DFT results

1T-hafnium disulfide (P-3m1, #164), germanium substitutional on sulfur
functional: HSE06
remark: a charge may not be stable; a further charge may be stable
minimum stable charge q_min: -2 e

In-Ga-Zn oxide (amorphous, 10:1:1 metal atomic ratio), In atom (with a share of the trapped electrons; neighbours O at 2.05, 2.10, 2.16 and 2.28 Å; nearest metal In at 2.77 Å; 5.5 Å from the defect) at interstitial H (charge -1; as a hydroxyl; nearest metals In at 2.5 Å, In at 2.6 Å, In at 2.8 Å, In at 2.8 Å and Zn at 3.4 Å)
functional: LAK ΔSCF on r²SCAN geometries
remark: not checked against measurements; a learned potential made the glass; it may ionize in a larger cell; metals trap two of the electrons, and in HSE06 such forms are almost never as stable as charge +1; without the cell's charged background, about 0.2 eV higher per unit of positive charge
In 3d XPS binding energy shift vs. the mean over In atoms in the defect-free film: -1.01 eV

clean Mo(110), Al atom (in C4H10AlO; bonded to O and C, and to 2 Mo of the surface) of reacted AlMe2(OiPr) (split into C4H10AlO (on Mo) and CH3 (on Mo)), 0.89 nm⁻² coverage
functional: PBEsol ΔSCF on r²SCAN+rVV10 geometries
remark: its lab check passed, but had no case like this; its calibration, in a metal, may not carry over; other products may be lower
EB(Al 2p3/2) (EF = 0, calibrated to one experimental line): 72.60 eV

gaseous Ni(CO), name: carbonylnickel
functional: PBE0-D3(BJ)//ωB97X-D3(BJ)
remark: the double hybrid and the other functionals disagree
adiabatic ionization potential: 7.32 eV

c-indium(III) oxide, fluorine at an interstitial site neighboring fluorine at an interstitial site, charge -1, spin 1/2, about C1 symmetry, nucleus: F with 2 In at 2.12 to 2.16 Å and 1 O at 2.31 Å, part of the defect, 2.31 Å from the atom with the most spin
functional: HSE06
remark: in a test radical the isotropic part was over 25% off the all-electron value
¹⁹F isotropic hfc constant: 110 MHz
anisotropic ¹⁹F hyperfine constant b (A∥ = a + 2b): 117 MHz

amorphous SiO2 with 4.1 OH/nm², band of the bend of OH bonded to Si (the higher in wavenumber of 2 such; one mode per cell) at the reacting site before the step O-SiHCl2* + H2O → O-SiHCl(OH)* + HCl (earlier: SiHCl3 binds at O-H and loses Cl as HCl), computational cell 1.5 nm² in area
functional: r²SCAN+rVV10
remark: such values missed their lab check in r2SCAN+rVV10; one small patch, and a learned potential made the glass
wave number (harmonic): 1137 cm-1
harmonic wavenumber after deuteration (H → D): 845 cm-1

interfacial Cl in Mo(110)/bcc Ta(110) matched in a coincidence cell, A = 0.63 nm² per solute, coincidence lattice of 9:8 surface meshes, azimuthal rotation 19.5°, Ta strained by 1.1% and 1.1%
functional: PBEsol
remark: the same calculation in r2SCAN missed its lab check; an idealized interface, with no sites tried inside the Ta; an atom of the conductor has entered the other material
effect of solute on work of separation, per solute atom, Rice-Wang (positive = cohesion-enhancing, negative = embrittling), Mo-side fracture surface carrying the solute: -5.23 eV

In-Ga-Zn oxide (amorphous, 1:3:2 metal atomic ratio), O atom (neighbours Ga at 1.86 Å (which has 5 O), Zn at 2.00 Å (5 O), In at 2.20 Å (6 O), Zn at 2.40 Å (4 O); 2.91 Å from the defect) at interstitial H (charge -1; as H on metal; nearest metals Zn at 1.6 Å, Ga at 2.2 Å, Zn at 2.7 Å, Ga at 2.9 Å and In at 3.0 Å)
functional: HSE06 on r²SCAN geometries
remark: such values missed their lab check; a learned potential made the glass; usually not the lowest form at this charge
¹⁷O quadrupole coupling C_Q (eQV_zz/h): 3.96 MHz
electric field gradient asymmetry parameter: 0.51

the gas-phase reaction MoF4 + H2 → MoHF3 + HF
functional: transition-state theory on CCSD(T)//PBE0-D3(BJ)
remark: not checked against measurements; oxidative addition wasn't searched
log10(k′/s⁻¹), with k′ the pseudo-first-order rate constant at 100 Pa co-reactant and 200 °C: -9.5
log10(k′/s⁻¹), with k′ the pseudo-first-order rate constant at 100 Pa co-reactant and 300 °C: -7.1
log10(k′/s⁻¹), with k′ the pseudo-first-order rate constant at 100 Pa co-reactant and 400 °C: -5.3

reaction dmap* → CH3N(CH3)CH2C(CH3)O* + H* on Ni/Si-terminated NiSi(111) precovered with 10.4 O per nm², 1.16 nm² cell, dmap: 1-dimethylamino-2-propoxide
functional: rev-vdW-DF2
remark: this method missed its lab check on clean surfaces' barriers; the layer has a lower arrangement that the search missed; the surface itself rearranges; the layer rearranges into a lower form than its reference; the search may have missed a lower arrangement of the layer; may include a further rebuilding of the surface
coverage-induced shift of the transition-state energy from its clean-surface value, both relative to the gas phase: -0.10 eV

In-Ga-Zn oxide (amorphous, 5:1:3 metal atomic ratio), O atom (bonded to 1 In, 1 Ga and 2 Zn; 2.56 Å from the defect) at an O vacancy (charge 0; the missing O was bonded to 3 In and 1 Ga; nearest metals In at 2.0 Å, In at 2.1 Å, In at 2.3 Å, Ga at 2.6 Å and In at 3.5 Å)
functional: r2SCAN
remark: not checked against measurements; a learned potential made the glass; it may ionize in a larger cell; with the core hole its sign may differ
initial-state O 1s core-level binding energy shift relative to the O average in the defect-free film: 0.19 eV
defect-induced initial-state shift in the O 1s binding energy of the same atom: 0.28 eV

aqueous cleavage of the Si-H bond of Si(OSiH3)2(SiH3)-H (a cluster model of silicon's native oxide) by F⁻, 3 additional explicit H₂O, etchant at 1 mol L⁻¹, associative reaction path
functional: r²SCAN-D4/SMD//B3LYP-D4
remark: this method missed its lab check
ΔG of the reactant complex vs. separated reactants (25 °C): 22.9 kJ mol⁻¹
Gibbs energy of the addition intermediate at 25 °C measured from the isolated reactants: 20.1 kJ mol⁻¹
free energy of the Si–H cleavage/H-transfer transition state TS2 at 25 °C relative to the reactants at infinite separation: 52.4 kJ mol⁻¹
relative free energy of the product complex (PC) at 25 °C, with the sum of the isolated reactants set to zero: -68.6 kJ mol⁻¹

polar orthorhombic (Pca21) HfO2 with Mg on 3.12% of the cation sites and compensating vacancies on 1.56% of the O sites, biaxially strained (0%) (001) film, single Hf31MgO63 SQS, coherent polarization reversal by exchange of the polar and nonpolar spacer layers
functional: r²SCAN+rVV10
anion switching displacement relative to the cations (mean): 0.550 Å
path-averaged dynamical charge of the anion: -1.95 e

reaction of HfCl4 with H2O2 to form Hf(OOH)Cl3 and HCl in the gas phase
functional: PBE0-D3(BJ)//ωB97X-D3(BJ)
remark: the same calculation in ωB97M-V missed its lab check on activation energies; the saddle lies below the separated products
activation enthalpy ΔH‡ at 298 K for the singlet pathway from isolated reactants: -3.2 kJ mol⁻¹

interstitial H in amorphous InGaZnO4 (cooled at 3 K/ps), mean over 3 sites with 1 In + 1 Ga + 1 Zn around the hydroxyl's O
functional: HSE06
remark: a learned potential made the glass; not checked against measurements
lowest single-hop barrier for proton transfer to another O, charge +1: 0.71 eV

bare MgO(100), reaction Hf(NMe2)4 → Hf(NMe2)3* + NMe2* (dissociative adsorption), 1.41 nm² cell
functional: ωB97M-V//r²SCAN+rVV10
remark: not checked against measurements
E_ads of the unreacted molecule (negative = bound): -2.02 eV

splitting of a free AuCl(C2H4) molecule into neutral Au(C2H4) and Cl fragments
functional: B2GP-PLYP-D3(BJ)//ωB97X-D3(BJ)
remark: not checked against measurements
bond dissociation energy (BDE) at 0 K: 4.47 eV

polar orthorhombic (Pca21) HfO2 with Ba on 3.12% of the cation sites and compensating vacancies on 1.56% of the O sites, (001) film at +2% biaxial strain, one quasi-random Hf31BaO63 cell, single domain, axis 1 the long one and 3 along the polarization as counted from fluorite
functional: r²SCAN+rVV10
remark: not checked against measurements
effective piezoelectric coefficient d33,f of a clamped film along the film normal: -6.07 pm/V

surface-bound CO2 on IrSi (011) in the b < a < c axis setting, Si-terminated
functional: r²SCAN+rVV10//rev-vdW-DF2
remark: the same calculation in rev-vdW-DF2 missed its lab check
chemisorption or physisorption energy (negative if bound): -1.22 eV
formation energy referenced to gas-phase H2O, CH4 and H2: 1.10 eV

P42/nmc tetragonal Hf0.25Zr0.75O2 containing 6.25% germanium on the metal sites, relaxed lattice parameters and positions (zero stress), one Zr23Hf7Ge2O64 SQS, no configurational averaging
functional: r2SCAN
remark: the same calculation in r2SCAN+rVV10 missed its lab check; the cell is held, and may deform if free
mean static dielectric constant at fixed strain: 55.4
smallest principal component of the clamped static dielectric tensor: 18.7
ε2^S (static, ε1^S ≤ ε2^S ≤ ε3^S, principal values): 64.3
greatest principal value of the static relative permittivity tensor at zero strain change: 83.2

amorphous HfO2 with 6.7 OH per nm², iodoethane adsorbed, 1.19 nm² cell
functional: transition-state theory on ωB97M-V//r²SCAN+rVV10
remark: not checked against measurements; one patch of a glass that a learned potential made
Arrhenius parameter Ea of molecular desorption at 250 °C: 0.81 eV
base-10 logarithm of the rate constant for desorption of the intact molecule in s⁻¹ at 150 °C: 6.5
base-10 logarithm of the rate constant for desorption of the intact molecule in s⁻¹ at 250 °C: 8.4
base-10 logarithm of the rate constant for desorption of the intact molecule in s⁻¹ at 350 °C: 9.6
base-10 logarithm of the rate constant for desorption of the intact molecule in s⁻¹ at 450 °C: 10.5

the gas-phase dissociative ionization e⁻ + Pd(PMe3) → Pd + PMe3⁺ + 2 e⁻
functional: ωB97M-V//ωB97X-D3(BJ)
remark: not checked against measurements; unsure, as CCSD(T) disagrees
0 K thermochemical threshold energy: 9.52 eV

α-gallium nitride, platinum substitutional on gallium, charge 0, spin 3/2, about C3v symmetry, nucleus: N with 3 Ga at 1.93 to 1.94 Å and 1 Pt at 2.10 Å, 2.1 Å from the atom with the most spin, mean of 4 alike
functional: DD-PBE0 on HSE06 geometries
isotropic ¹⁴N hfcc: 9.83 MHz
axial part b of the ¹⁴N hyperfine interaction (A∥ = a_iso + 2b): 3.20 MHz
¹⁴N nuclear quadrupole coupling constant: 1.17 MHz
atomic spin population (Voronoi partitioning): 0.291 electrons

one Ta atom on free-standing monolayer h-BN with a 21.8° tilt boundary of pentagons and heptagons, with B-B bonds
functional: RPBE on r²SCAN+rVV10 geometries
remark: not checked against measurements
through-layer migration barrier for an atom landing on the upper face, relative to its landing site: 2.17 eV
ΔE‡ for upward passage through the sheet, relative to the landing site on the lower face: 2.17 eV

cadmoselite (cadmium selenide), molybdenum substitutional on cadmium, Δμi = 0 for all elements, relative to the elemental phases
functional: rev-vdW-DF2 with HSE06 band edges
remark: not checked against measurements
formation energy for EF in the middle of the band gap: 2.27 eV
preferred defect charge q with the electron chemical potential at mid-gap: 2 e

clean (110)-oriented RuAl surface, C atom (bonded to 3 H and In) of intact adsorbed InMe3, 1.00 nm⁻² coverage
functional: PBEsol ΔSCF on r²SCAN+rVV10 geometries
remark: its lab check passed, but had no case like this; at best metastable, as a reacted form is lower
EB(C 1s) (EF = 0, calibrated to one experimental line): 283.22 eV

bare W(110), tetrakis(dimethylamido)hafnium adsorbed on a full inhibitor layer of ethanethiol (bound by EtSH → C2H5S* + ½ H2; 6.1 per nm²), 1.48 nm² cell, gas at 10 Pa
functional: transition-state theory on r²SCAN+rVV10
remark: not checked against measurements; with estimated vibrations
log10(equilibrium coverage) of the molecularly adsorbed species at 250 °C, as a fraction of sites and with reactions neglected: -10.8

iridium (Fm-3m, #225), Ir-site As at the energy barrier top for 1/6[11-2] shear on (111)
functional: RPBE on r²SCAN geometries
remark: not checked against measurements
segregation energy at the site closest to the fault plane (negative = bound): -0.403 eV

surface reaction CCCC_ads → CCC_ads + C_ads at the Si-terminated (10-12) surface of NbSi2
functional: harmonic transition-state theory on rev-vdW-DF2
remark: this method missed its lab check on barriers; the surface itself rearranges; a lower minimum than the products' lies just after the saddle
lg(k_rev/s⁻¹) at 300 °C, site-normalised, unit coverages: 3.0

near-interfacial oxygen vacancy in the HfO2/Si(001) system, interface 1: HfO2/top Si(001) face, depth into amorphous HfO2: 6.5 Å, site coordination: 3 Hf
functional: HISS
remark: one site in one model; one charge is only metastable; the same calculation in HSE06 missed its lab check
ε(+1/0) − E_VBM, Si: 1.61 eV

chlorine-passivated Si(100)-2×1 surface with one chlorine atom on each dimer atom, etch step (*Si)2(*SiCl)SiCl + MeOH(g) → (*Si)2(*SiCl)Si(OCH3) + HCl(g) (MeOH replacing Cl), simulation box with 1.18 nm² in-plane area
functional: HSE06-D3(BJ)//r²SCAN+rVV10
remark: r2SCAN+rVV10 missed its lab check on barriers
Ea (from the adsorbed state): 0.64 eV
E(TS) − E(separated reactants): 0.46 eV
reverse barrier from the adsorbed products: 0.32 eV
effective barrier (largest energy rise from an earlier to a later state along the pathway, including desorption): 0.64 eV

gaseous Se(CF3), name: (trifluoromethyl)selenium
functional: ωB97M-V//ωB97X-D3(BJ)
E(cation//cation) − E(cation//neutral): -0.23 eV
change in anion energy upon geometry optimization from the neutral structure: -0.17 eV